an optimally tuned hybrid (PBE-based) gives K3Sn2O3Br (P-3m1) an optimally tuned short-range exact-exchange fraction of 36.8 % and a mean-square spread of the Wannier orbital chosen for optimal tuning of 3.43 Å².

an optimally tuned hybrid (PBE-based) predicts that GaSbO4 (P2/c, no. 13) has an optimally tuned short-range exact-exchange fraction of 26.2 % and a mean-square spread of the Wannier orbital chosen for optimal tuning of 0.86 Å².

an optimally tuned hybrid (PBE-based) gives ScRhTe (F-43m, no. 216) an optimally tuned short-range exact-exchange fraction of 8.6 % and a mean-square spread of the Wannier orbital chosen for optimal tuning of 5.16 Å².

an optimally tuned hybrid (PBE-based) gives Rb6HgSe4 (P63mc, no. 186) an optimally tuned short-range exact-exchange fraction of 33.5 % and a mean-square spread of the Wannier orbital chosen for optimal tuning of 7.37 Å².